Relaxed structures from a DFT study of the reaction N-SiH2(NHtBu)* + H → N-SiH(NHtBu)* + H2 (hydrogen abstraction by a radical; following N-H* + SiH2(NHtBu)2 → N-SiH2(NHtBu)* + tBuNH2; the grafted Si is bonded to one NH of the surface) on β-Si3N4(0001) with 6.0 NH2 and 6.0 NH per nm²

They can include metastable forms, forms that only their symmetry keeps from distorting, and reference structures, such as a clean host or a free molecule. Many lattices were held, and may come from another functional. Learned potentials proposed many of the starting structures, and made any amorphous part.

A slab (4 C, 57 H, 70 N and 46 Si atoms, net moment 1 μB), relaxed in r2SCAN+rVV10 with the first 60 atoms held:
177
Lattice="13.1581 0 0 -6.5791 11.3953 0 0 0 27.5" pbc="T T F"
H 10.907 0.976 6
H 6.859 1.361 6
H 1.971 1.461 6
H 4.328 4.775 6
H 0.28 5.159 6
H 8.55 5.26 6
H -2.251 8.573 6
H 6.859 8.958 6
H 1.971 9.058 6
H 4.546 1.866 6.36
H -0.657 2.727 6.36
H 9.268 3.005 6.359
H -2.033 5.664 6.36
H 5.922 6.525 6.36
H 2.69 6.803 6.359
H 4.546 9.463 6.36
H -0.657 10.323 6.36
H -3.89 10.602 6.359
N 8.772 0 7.197
Si 10.487 0.212 7.197
Si 7.731 1.378 7.197
Si 1.52 2.207 7.197
N -0.203 2.392 7.197
N 4.609 2.426 7.197
N 8.752 2.779 7.197
N 2.193 3.798 7.197
Si 3.908 4.011 7.197
Si 1.152 5.177 7.197
Si 8.099 6.006 7.197
N -1.97 6.225 7.197
N 6.376 6.19 7.197
N 2.173 6.577 7.197
N -4.386 7.597 7.197
Si -2.672 7.809 7.197
Si 7.731 8.975 7.197
Si 1.52 9.804 7.197
N -0.203 9.989 7.197
N 4.609 10.023 7.197
N -4.406 10.375 7.197
N 4.386 0 8.649
N 10.985 1.02 8.649
N 1.97 1.372 8.649
N 6.782 1.406 8.649
Si 5.059 1.591 8.649
Si -1.152 2.42 8.649
Si 9.251 3.586 8.649
N -2.193 3.798 8.649
N 4.406 4.818 8.649
N 0.203 5.205 8.649
N 8.549 5.171 8.649
Si -1.52 5.39 8.649
Si 5.427 6.218 8.649
Si 2.672 7.384 8.649
N 4.386 7.597 8.649
N -2.173 8.617 8.649
N 1.97 8.969 8.649
N 6.782 9.003 8.649
Si 5.059 9.188 8.649
Si -1.152 10.017 8.649
Si -3.908 11.183 8.649
N 8.772 -0.001 10.132
Si 10.493 0.201 10.102
Si 7.738 1.391 10.102
Si 1.505 2.208 10.102
N -0.219 2.392 10.094
N 4.617 2.413 10.094
N 8.76 2.793 10.094
N 2.193 3.799 10.132
Si 3.914 3.998 10.101
Si 1.159 5.189 10.102
Si 8.086 6.007 10.102
N -1.962 6.212 10.094
N 6.36 6.191 10.094
N 2.182 6.59 10.095
N -4.387 7.598 10.132
Si -2.666 7.798 10.102
Si 7.737 8.988 10.102
Si 1.506 9.805 10.1
N -0.219 9.988 10.092
N 4.617 10.009 10.096
N -4.4 10.39 10.094
N 4.384 0.001 11.642
N 10.992 1.001 11.555
N 1.951 1.377 11.556
N 6.796 1.422 11.555
Si 5.077 1.586 11.555
Si -1.163 2.409 11.555
Si 9.245 3.602 11.557
N -2.193 3.799 11.647
N 4.412 4.801 11.554
N 0.216 5.222 11.556
N 8.532 5.176 11.556
Si -1.505 5.386 11.556
Si 5.419 6.206 11.556
Si 2.669 7.399 11.556
N -2.169 8.601 11.554
N 1.952 8.971 11.556
N 6.794 9.02 11.557
Si 5.074 9.185 11.558
Si -1.166 10.007 11.551
Si -3.913 11.2 11.555
N 4.387 7.597 11.652
N -0.155 2.426 12.934
N 4.562 2.449 12.935
N 8.75 2.729 12.938
N 6.425 6.222 12.937
N -2.017 6.253 12.936
N 2.182 6.519 12.943
N -0.16 10.024 12.927
N 4.554 10.051 12.939
N -4.404 10.325 12.939
Si 10.475 0.235 13.022
Si 7.719 1.368 13.024
Si 1.538 2.21 13.018
Si 3.9 4.02 13.013
Si 1.143 5.157 13.019
Si 8.12 6.009 13.019
Si -2.679 7.827 13.019
Si 7.726 8.963 13.018
Si 1.531 9.82 13.007
N 8.771 0.004 13.179
N 2.196 3.799 13.181
N -4.384 7.6 13.183
H 4.152 1.816 13.622
H 9.506 2.681 13.624
H -0.495 3.106 13.616
H -2.435 5.62 13.62
H 2.963 6.428 13.597
H 6.088 6.906 13.616
H 4.18 9.417 13.643
H -3.644 10.277 13.619
H -0.503 10.692 13.619
N 10.919 1.146 14.417
N 6.722 1.289 14.424
N 2.098 1.381 14.427
N 4.349 4.927 14.412
N 0.137 5.09 14.42
N 8.681 5.179 14.425
H 1.734 7.967 14.362
N -2.236 8.728 14.423
N 6.722 8.894 14.424
N 1.984 8.955 14.442
H 11.9 1.36 14.537
H 5.332 5.137 14.528
H 1.784 0.429 14.561
H 6.059 2.031 14.594
H 8.375 4.226 14.565
H -0.53 5.839 14.553
H -1.256 8.94 14.564
H 6.071 9.654 14.572
H 10.502 0.808 15.276
H 7.162 0.958 15.272
H 2.025 1.919 15.281
H 3.935 4.6 15.275
H 0.621 4.869 15.28
H 8.638 5.716 15.281
H -2.67 8.416 15.281
H 7.21 8.657 15.278
H 4.104 7.551 15.62
Si 1.896 9.582 16.04
H 2.946 10.642 16.173
H 2.396 5.846 16.349
C 4.343 7.732 16.671
H 4.68 8.768 16.778
H 5.176 7.075 16.94
N 2.04 8.358 17.229
C 2.685 6.005 17.392
H -0.956 8.971 17.393
C 3.149 7.453 17.578
H 3.477 5.297 17.655
H -1.321 8.491 17.835
H 1.251 8.245 17.851
H 1.817 5.795 18.027
C 3.543 7.687 19.039
H 3.881 8.717 19.179
H 4.345 7.009 19.346
H 2.686 7.516 19.699

A slab (4 C, 55 H, 70 N and 46 Si atoms, net moment 1 μB), relaxed in r2SCAN+rVV10 with the first 60 atoms held:
175
Lattice="13.1581 0 0 -6.5791 11.3953 0 0 0 27.5" pbc="T T F"
H 10.907 0.976 6
H 6.859 1.361 6
H 1.971 1.461 6
H 4.328 4.775 6
H 0.28 5.159 6
H 8.55 5.26 6
H -2.251 8.573 6
H 6.859 8.958 6
H 1.971 9.058 6
H 4.546 1.866 6.36
H -0.657 2.727 6.36
H 9.269 3.005 6.359
H -2.033 5.664 6.36
H 5.922 6.525 6.36
H 2.689 6.803 6.359
H 4.546 9.463 6.36
H -0.657 10.323 6.36
H -3.89 10.602 6.359
N 8.772 0 7.197
Si 10.487 0.212 7.197
Si 7.731 1.379 7.197
Si 1.52 2.207 7.197
N -0.203 2.392 7.197
N 4.609 2.426 7.197
N 8.752 2.779 7.197
N 2.193 3.798 7.197
Si 3.908 4.011 7.197
Si 1.152 5.177 7.197
Si 8.099 6.006 7.197
N -1.97 6.225 7.197
N 6.376 6.191 7.197
N 2.173 6.577 7.197
N -4.386 7.597 7.197
Si -2.672 7.809 7.197
Si 7.731 8.975 7.197
Si 1.52 9.804 7.197
N -0.203 9.989 7.197
N 4.609 10.023 7.197
N -4.406 10.375 7.197
N 4.386 0 8.649
N 10.985 1.02 8.649
N 1.97 1.372 8.649
N 6.783 1.406 8.649
Si 5.059 1.591 8.649
Si -1.152 2.42 8.649
Si 9.251 3.586 8.649
N -2.193 3.799 8.649
N 4.406 4.818 8.649
N 0.203 5.205 8.649
N 8.549 5.171 8.649
Si -1.52 5.389 8.649
Si 5.427 6.218 8.649
Si 2.672 7.384 8.649
N 4.386 7.597 8.649
N -2.173 8.617 8.649
N 1.97 8.969 8.649
N 6.782 9.003 8.649
Si 5.059 9.188 8.649
Si -1.152 10.017 8.649
Si -3.908 11.183 8.649
Si 10.492 0.201 10.1
Si 7.739 1.39 10.102
Si 1.506 2.208 10.101
N -0.218 2.393 10.092
N 4.619 2.413 10.095
N 8.76 2.792 10.094
N 2.193 3.799 10.132
Si 3.914 3.998 10.101
Si 1.159 5.189 10.101
Si 8.085 6.007 10.101
N -1.962 6.212 10.094
N 6.36 6.191 10.094
N 2.182 6.591 10.096
N -4.386 7.597 10.131
Si -2.665 7.797 10.101
Si 7.739 8.987 10.101
Si 1.505 9.803 10.101
N -0.219 9.987 10.094
N 4.617 10.01 10.094
N -4.399 10.389 10.094
N 2.193 11.393 10.131
N 10.99 1.005 11.549
N 4.386 0.001 11.646
N 1.955 1.376 11.553
N 6.797 1.418 11.556
Si 5.079 1.587 11.557
Si -1.162 2.41 11.553
Si 9.244 3.601 11.557
N -2.194 3.799 11.648
N 4.41 4.803 11.555
N 0.215 5.223 11.555
N 8.53 5.175 11.555
Si -1.507 5.386 11.556
Si 5.417 6.207 11.556
Si 2.668 7.398 11.558
N -2.168 8.601 11.554
N 1.95 8.97 11.558
N 6.794 9.015 11.554
Si 5.076 9.186 11.554
Si -1.164 10.006 11.554
Si -3.911 11.199 11.555
N 4.386 7.598 11.652
N -0.152 2.422 12.93
N 4.573 2.454 12.94
N 8.747 2.729 12.94
N 6.42 6.218 12.939
N -2.024 6.251 12.938
N 2.183 6.518 12.949
N -0.158 10.019 12.935
N 4.569 10.061 12.933
N -4.406 10.323 12.936
Si 10.479 0.239 13.016
Si 7.719 1.366 13.026
Si 1.541 2.207 13.015
Si 3.903 4.021 13.017
Si 1.143 5.153 13.016
Si 8.114 6.007 13.017
Si -2.686 7.827 13.016
Si 7.722 8.962 13.017
Si 1.534 9.814 13.014
N 8.775 0.002 13.178
N 2.198 3.797 13.177
N 8.768 7.597 13.18
H 4.166 1.82 13.629
H 9.507 2.676 13.62
H -0.489 3.105 13.611
H -2.462 5.618 13.609
H 2.973 6.411 13.591
H 6.082 6.902 13.618
H 4.209 9.425 13.641
H -3.647 10.273 13.618
H -0.495 10.702 13.616
N 10.914 1.164 14.405
N 6.732 1.269 14.432
N 2.103 1.374 14.42
N 4.329 4.935 14.423
N 0.127 5.069 14.408
N 8.679 5.176 14.424
H 1.899 7.962 14.381
N -2.246 8.736 14.418
N 6.721 8.892 14.426
N 2.029 8.971 14.438
H 1.793 0.42 14.549
H 11.895 1.372 14.531
H -0.575 5.787 14.521
H -1.266 8.953 14.539
H 6.079 2.01 14.636
H 8.376 4.22 14.553
H 5.308 5.147 14.562
H 6.079 9.657 14.587
H 10.489 0.846 15.266
H 7.193 0.909 15.261
H 2.039 1.905 15.279
H 3.892 4.619 15.278
H 0.596 4.862 15.279
H 8.605 5.708 15.281
H -2.657 8.402 15.28
H 7.218 8.652 15.274
H 0.204 7.482 15.886
Si 2.359 9.668 15.973
H 3.764 10.194 16.071
H 2.026 5.901 16.692
C 0.034 7.786 16.921
H -0.307 8.827 16.923
N 2.361 8.482 17.222
H -0.766 7.162 17.331
C 1.772 6.174 17.72
C 1.297 7.631 17.762
H 3.141 8.557 17.863
H 1.002 5.492 18.095
H 2.67 6.046 18.332
C 0.999 8.04 19.207
H 0.642 9.073 19.241
H 0.238 7.391 19.651
H 1.902 7.969 19.821

A slab (4 C, 55 H, 70 N and 46 Si atoms, net moment 1 μB), relaxed in r2SCAN+rVV10 with the first 60 atoms held:
175
Lattice="13.1581 0 0 -6.5791 11.3953 0 0 0 27.5" pbc="T T F"
H 10.907 0.976 6
H 6.859 1.361 6
H 1.971 1.461 6
H 4.328 4.775 6
H 0.28 5.159 6
H 8.55 5.26 6
H -2.251 8.573 6
H 6.859 8.958 6
H 1.971 9.058 6
H 4.546 1.866 6.36
H -0.657 2.727 6.36
H 9.269 3.005 6.359
H -2.033 5.664 6.36
H 5.922 6.525 6.36
H 2.689 6.803 6.359
H 4.546 9.463 6.36
H -0.657 10.323 6.36
H -3.89 10.602 6.359
N 8.772 0 7.197
Si 10.487 0.212 7.197
Si 7.731 1.379 7.197
Si 1.52 2.207 7.197
N -0.203 2.392 7.197
N 4.609 2.426 7.197
N 8.752 2.779 7.197
N 2.193 3.798 7.197
Si 3.908 4.011 7.197
Si 1.152 5.177 7.197
Si 8.099 6.006 7.197
N -1.97 6.225 7.197
N 6.376 6.191 7.197
N 2.173 6.577 7.197
N -4.386 7.597 7.197
Si -2.672 7.809 7.197
Si 7.731 8.975 7.197
Si 1.52 9.804 7.197
N -0.203 9.989 7.197
N 4.609 10.023 7.197
N -4.406 10.375 7.197
N 4.386 0 8.649
N 10.985 1.02 8.649
N 1.97 1.372 8.649
N 6.783 1.406 8.649
Si 5.059 1.591 8.649
Si -1.152 2.42 8.649
Si 9.251 3.586 8.649
N -2.193 3.799 8.649
N 4.406 4.818 8.649
N 0.203 5.205 8.649
N 8.549 5.171 8.649
Si -1.52 5.389 8.649
Si 5.427 6.218 8.649
Si 2.672 7.384 8.649
N 4.386 7.597 8.649
N -2.173 8.617 8.649
N 1.97 8.969 8.649
N 6.782 9.003 8.649
Si 5.059 9.188 8.649
Si -1.152 10.017 8.649
Si -3.908 11.183 8.649
Si 10.492 0.201 10.102
Si 7.738 1.39 10.102
Si 1.505 2.208 10.102
N -0.219 2.392 10.094
N 4.617 2.413 10.095
N 8.761 2.791 10.094
N 2.193 3.798 10.132
Si 3.914 3.998 10.1
Si 1.159 5.188 10.101
Si 8.087 6.006 10.101
N -1.961 6.212 10.094
N 6.361 6.19 10.093
N 2.183 6.589 10.093
N -4.385 7.597 10.13
Si -2.664 7.797 10.102
Si 7.739 8.987 10.1
Si 1.504 9.803 10.102
N -0.22 9.989 10.093
N 4.617 10.009 10.095
N -4.4 10.39 10.094
N 2.193 11.393 10.13
N 4.383 0.002 11.645
N 10.992 1.002 11.555
N 1.951 1.377 11.556
N 6.795 1.421 11.555
Si 5.077 1.587 11.557
Si -1.163 2.408 11.556
Si 9.246 3.6 11.556
N -2.193 3.798 11.647
N 4.413 4.801 11.555
N 0.216 5.221 11.556
N 8.533 5.174 11.554
Si -1.505 5.385 11.556
Si 5.421 6.205 11.555
Si 2.671 7.4 11.551
N -2.169 8.601 11.555
N 1.946 8.968 11.557
N 6.796 9.015 11.554
Si 5.078 9.184 11.554
Si -1.167 10.008 11.553
Si -3.914 11.199 11.556
N 4.389 7.596 11.651
N -0.157 2.422 12.938
N 4.57 2.451 12.943
N 8.751 2.727 12.938
N 6.425 6.214 12.937
N -2.016 6.252 12.936
N 2.196 6.506 12.935
N -0.162 10.027 12.931
N 4.566 10.053 12.935
N -4.408 10.324 12.94
Si 10.478 0.231 13.021
Si 7.723 1.364 13.021
Si 1.536 2.206 13.02
Si 3.901 4.02 13.014
Si 1.144 5.153 13.017
Si 8.122 6.007 13.018
Si -2.679 7.826 13.019
Si 7.724 8.96 13.017
Si 1.528 9.819 13.015
N 8.774 0.001 13.167
N 2.197 3.795 13.181
N -4.385 7.598 13.178
H 4.151 1.817 13.625
H 9.507 2.68 13.624
H -0.502 3.09 13.628
H -2.432 5.619 13.62
H 2.988 6.392 13.574
H 6.094 6.905 13.612
H 4.201 9.42 13.642
H -3.648 10.275 13.62
H -0.507 10.694 13.622
H 1.838 7.916 14.22
N 10.909 1.126 14.431
N 6.736 1.279 14.433
N 2.101 1.377 14.427
N 4.34 4.938 14.423
N 0.148 5.102 14.425
N 8.683 5.178 14.424
N -2.239 8.727 14.425
N 1.996 8.913 14.405
N 6.721 8.871 14.424
H 5.329 5.119 14.541
H -0.519 5.853 14.545
H 1.793 0.423 14.559
H 11.89 1.324 14.574
H 6.073 2.023 14.601
H 8.377 4.226 14.571
H -1.257 8.921 14.574
H 6.065 9.619 14.606
H 10.472 0.779 15.277
H 7.231 1.014 15.275
H 2.029 1.912 15.283
H 3.929 4.576 15.275
H 0.652 4.921 15.284
H 8.658 5.718 15.279
H -2.683 8.416 15.28
H 7.211 8.607 15.268
H 4.122 7.858 15.757
Si 2.29 9.284 16.047
H 2.393 10.776 16.207
N 3.789 8.515 16.459
H 6.038 7.197 17.057
H 6.247 8.904 17.496
H 3.833 6.033 17.565
C 5.758 7.969 17.782
C 4.24 8.149 17.807
C 3.578 6.841 18.259
H 2.49 6.953 18.268
H 4.324 10.219 18.441
H 6.129 7.665 18.765
C 3.869 9.279 18.764
H 2.782 9.415 18.8
H 3.909 6.549 19.261
H 4.212 9.053 19.776

A slab (4 C, 55 H, 70 N and 46 Si atoms, net moment 1 μB), relaxed in r2SCAN+rVV10 with the first 60 atoms held:
175
Lattice="13.1581 0 0 -6.5791 11.3953 0 0 0 27.5" pbc="T T F"
H 10.907 0.976 6
H 6.859 1.361 6
H 1.971 1.461 6
H 4.328 4.775 6
H 0.28 5.159 6
H 8.55 5.26 6
H -2.251 8.573 6
H 6.859 8.958 6
H 1.971 9.058 6
H 4.546 1.866 6.36
H -0.657 2.727 6.36
H 9.269 3.005 6.359
H -2.033 5.664 6.36
H 5.922 6.525 6.36
H 2.689 6.803 6.359
H 4.546 9.463 6.36
H -0.657 10.323 6.36
H -3.89 10.602 6.359
N 8.772 0 7.197
Si 10.487 0.212 7.197
Si 7.731 1.379 7.197
Si 1.52 2.207 7.197
N -0.203 2.392 7.197
N 4.609 2.426 7.197
N 8.752 2.779 7.197
N 2.193 3.798 7.197
Si 3.908 4.011 7.197
Si 1.152 5.177 7.197
Si 8.099 6.006 7.197
N -1.97 6.225 7.197
N 6.376 6.191 7.197
N 2.173 6.577 7.197
N -4.386 7.597 7.197
Si -2.672 7.809 7.197
Si 7.731 8.975 7.197
Si 1.52 9.804 7.197
N -0.203 9.989 7.197
N 4.609 10.023 7.197
N -4.406 10.375 7.197
N 4.386 0 8.649
N 10.985 1.02 8.649
N 1.97 1.372 8.649
N 6.783 1.406 8.649
Si 5.059 1.591 8.649
Si -1.152 2.42 8.649
Si 9.251 3.586 8.649
N -2.193 3.799 8.649
N 4.406 4.818 8.649
N 0.203 5.205 8.649
N 8.549 5.171 8.649
Si -1.52 5.389 8.649
Si 5.427 6.218 8.649
Si 2.672 7.384 8.649
N 4.386 7.597 8.649
N -2.173 8.617 8.649
N 1.97 8.969 8.649
N 6.782 9.003 8.649
Si 5.059 9.188 8.649
Si -1.152 10.017 8.649
Si -3.908 11.183 8.649
Si 10.492 0.201 10.101
Si 7.738 1.39 10.102
Si 1.506 2.208 10.102
N -0.219 2.392 10.094
N 4.617 2.413 10.095
N 8.76 2.791 10.094
N 2.193 3.799 10.132
Si 3.914 3.998 10.101
Si 1.159 5.189 10.101
Si 8.087 6.006 10.101
N -1.961 6.212 10.094
N 6.361 6.19 10.094
N 2.183 6.59 10.094
N -4.385 7.597 10.13
Si -2.664 7.798 10.102
Si 7.739 8.987 10.1
Si 1.505 9.803 10.102
N -0.22 9.989 10.094
N 4.616 10.009 10.094
N -4.399 10.39 10.094
N 2.192 11.393 10.13
N 4.384 0.003 11.646
N 10.991 1.003 11.554
N 1.951 1.377 11.556
N 6.795 1.422 11.555
Si 5.077 1.588 11.557
Si -1.163 2.408 11.555
Si 9.246 3.6 11.556
N -2.193 3.798 11.647
N 4.411 4.801 11.555
N 0.216 5.22 11.555
N 8.533 5.174 11.555
Si -1.505 5.386 11.556
Si 5.419 6.205 11.555
Si 2.669 7.4 11.553
N -2.169 8.602 11.555
N 1.946 8.968 11.559
N 6.795 9.015 11.552
Si 5.077 9.184 11.553
Si -1.165 10.008 11.554
Si -3.913 11.199 11.556
N 4.388 7.596 11.651
N -0.157 2.421 12.936
N 4.57 2.453 12.943
N 8.752 2.728 12.939
N 6.425 6.215 12.936
N -2.016 6.253 12.936
N 2.191 6.509 12.938
N -0.161 10.025 12.933
N 4.567 10.055 12.933
N -4.408 10.324 12.939
Si 10.478 0.232 13.019
Si 7.723 1.365 13.021
Si 1.536 2.206 13.019
Si 3.9 4.021 13.015
Si 1.143 5.153 13.016
Si 8.121 6.007 13.018
Si -2.68 7.826 13.019
Si 7.723 8.96 13.015
Si 1.53 9.819 13.017
N 8.774 0.002 13.166
N 2.196 3.795 13.181
N -4.386 7.598 13.178
H 4.154 1.819 13.626
H 9.508 2.678 13.624
H -0.501 3.094 13.623
H -2.429 5.62 13.623
H 2.982 6.397 13.579
H 6.092 6.905 13.612
H 4.199 9.423 13.64
H -3.649 10.274 13.62
H -0.506 10.694 13.623
H 1.847 7.926 14.247
N 10.91 1.128 14.429
N 6.735 1.278 14.432
N 2.098 1.376 14.427
N 4.337 4.941 14.421
N 0.142 5.091 14.421
N 8.679 5.179 14.427
N -2.24 8.727 14.426
N 2.006 8.925 14.415
N 6.719 8.875 14.422
H 5.325 5.124 14.546
H 1.787 0.423 14.559
H 11.892 1.33 14.564
H 6.074 2.023 14.603
H 8.379 4.224 14.565
H -0.518 5.845 14.557
H -1.258 8.921 14.572
H 6.069 9.63 14.599
H 10.483 0.774 15.277
H 7.23 1.008 15.273
H 2.029 1.911 15.283
H 3.917 4.596 15.276
H 0.636 4.876 15.277
H 8.632 5.715 15.284
H -2.68 8.41 15.28
H 7.223 8.633 15.265
H 4.232 8.046 15.77
Si 2.298 9.334 16.05
H 2.288 10.828 16.204
N 3.863 8.701 16.457
H 6.204 7.529 17.083
H 6.306 9.274 17.402
H 4.086 6.263 17.629
C 5.887 8.329 17.76
C 4.36 8.407 17.807
H 2.706 7.114 18.343
C 3.798 7.072 18.309
H 4.328 10.493 18.398
C 3.932 9.534 18.743
H 6.297 8.117 18.751
H 2.84 9.607 18.789
H 4.173 6.829 19.309
H 4.297 9.349 19.756

A slab (4 C, 55 H, 70 N and 46 Si atoms, net moment 1 μB), relaxed in r2SCAN+rVV10 with the first 60 atoms held:
175
Lattice="13.1581 0 0 -6.5791 11.3953 0 0 0 27.5" pbc="T T F"
H 10.907 0.976 6
H 6.859 1.361 6
H 1.971 1.461 6
H 4.328 4.775 6
H 0.28 5.159 6
H 8.55 5.26 6
H -2.251 8.573 6
H 6.859 8.958 6
H 1.971 9.058 6
H 4.546 1.866 6.36
H -0.657 2.727 6.36
H 9.269 3.005 6.359
H -2.033 5.664 6.36
H 5.922 6.525 6.36
H 2.689 6.803 6.359
H 4.546 9.463 6.36
H -0.657 10.323 6.36
H -3.89 10.602 6.359
N 8.772 0 7.197
Si 10.487 0.212 7.197
Si 7.731 1.379 7.197
Si 1.52 2.207 7.197
N -0.203 2.392 7.197
N 4.609 2.426 7.197
N 8.752 2.779 7.197
N 2.193 3.798 7.197
Si 3.908 4.011 7.197
Si 1.152 5.177 7.197
Si 8.099 6.006 7.197
N -1.97 6.225 7.197
N 6.376 6.191 7.197
N 2.173 6.577 7.197
N -4.386 7.597 7.197
Si -2.672 7.809 7.197
Si 7.731 8.975 7.197
Si 1.52 9.804 7.197
N -0.203 9.989 7.197
N 4.609 10.023 7.197
N -4.406 10.375 7.197
N 4.386 0 8.649
N 10.985 1.02 8.649
N 1.97 1.372 8.649
N 6.783 1.406 8.649
Si 5.059 1.591 8.649
Si -1.152 2.42 8.649
Si 9.251 3.586 8.649
N -2.193 3.799 8.649
N 4.406 4.818 8.649
N 0.203 5.205 8.649
N 8.549 5.171 8.649
Si -1.52 5.389 8.649
Si 5.427 6.218 8.649
Si 2.672 7.384 8.649
N 4.386 7.597 8.649
N -2.173 8.617 8.649
N 1.97 8.969 8.649
N 6.782 9.003 8.649
Si 5.059 9.188 8.649
Si -1.152 10.017 8.649
Si -3.908 11.183 8.649
N 8.772 -0.001 10.133
Si 10.493 0.2 10.102
Si 7.739 1.391 10.102
Si 1.505 2.208 10.101
N -0.22 2.392 10.094
N 4.617 2.414 10.093
N 8.761 2.792 10.094
N 2.193 3.799 10.132
Si 3.914 3.998 10.1
Si 1.159 5.189 10.102
Si 8.086 6.007 10.101
N -1.961 6.212 10.094
N 6.361 6.191 10.094
N 2.182 6.59 10.095
N -4.386 7.598 10.131
Si -2.665 7.797 10.101
Si 7.738 8.988 10.101
Si 1.506 9.804 10.1
N -0.218 9.988 10.092
N 4.617 10.009 10.096
N -4.4 10.39 10.094
Si -1.167 10.008 11.55
N 4.383 0.002 11.639
N 10.992 1 11.557
N 1.95 1.377 11.556
N 6.795 1.423 11.554
Si 5.076 1.586 11.553
Si -1.163 2.408 11.557
Si 9.247 3.602 11.556
N -2.192 3.799 11.647
N 4.413 4.8 11.554
N 0.217 5.222 11.557
N 8.533 5.176 11.555
Si -1.504 5.386 11.556
Si 5.419 6.205 11.555
Si 2.67 7.399 11.555
N -2.168 8.6 11.554
N 1.95 8.97 11.557
N 6.795 9.019 11.556
Si 5.075 9.184 11.557
Si -3.913 11.201 11.554
N 4.388 7.596 11.651
N -0.156 2.424 12.937
N 4.561 2.447 12.935
N 8.752 2.728 12.938
N 6.426 6.224 12.936
N -2.015 6.253 12.937
N 2.187 6.518 12.943
N -0.163 10.029 12.926
N 4.553 10.048 12.938
N -4.401 10.325 12.937
Si 10.474 0.232 13.023
Si 7.719 1.369 13.022
Si 1.537 2.209 13.019
Si 3.901 4.018 13.013
Si 1.144 5.158 13.02
Si 8.121 6.009 13.018
Si -2.677 7.827 13.02
Si 7.729 8.962 13.016
Si 1.528 9.821 13.007
N 8.769 0.005 13.176
N 2.196 3.799 13.182
N -4.383 7.599 13.181
H 4.143 1.813 13.618
H 9.508 2.679 13.623
H -0.497 3.102 13.621
H -2.432 5.62 13.621
H 2.971 6.419 13.593
H 6.091 6.91 13.614
H 4.183 9.415 13.644
H -3.639 10.274 13.615
H -0.506 10.699 13.616
H 1.759 7.959 14.337
N 10.914 1.134 14.425
N 6.722 1.291 14.425
N 2.101 1.378 14.424
N 4.354 4.925 14.413
N 0.142 5.096 14.424
N 8.68 5.177 14.424
N -2.24 8.731 14.424
N 6.725 8.897 14.422
N 1.975 8.953 14.441
H 5.338 5.136 14.519
H 1.796 0.422 14.553
H 11.894 1.345 14.554
H 6.05 2.027 14.585
H 8.374 4.223 14.56
H -0.522 5.848 14.553
H -1.264 8.951 14.572
H 6.076 9.66 14.564
H 10.486 0.798 15.279
H 7.181 0.996 15.277
H 2.034 1.909 15.283
H 3.953 4.587 15.278
H 0.635 4.891 15.284
H 8.63 5.712 15.281
H -2.682 8.424 15.28
H 7.216 8.67 15.276
H 4.072 7.514 15.578
Si 1.792 9.543 16.045
H 2.736 10.699 16.209
H 2.504 5.775 16.508
C 4.334 7.805 16.597
H 4.586 8.871 16.601
H 5.231 7.247 16.881
N 2.017 8.306 17.21
C 2.835 6.027 17.519
C 3.204 7.512 17.578
H 3.688 5.394 17.784
H 1.264 8.186 17.874
H 2.018 5.805 18.214
C 3.644 7.883 18.997
H 3.916 8.941 19.044
H 4.504 7.285 19.314
H 2.831 7.709 19.71
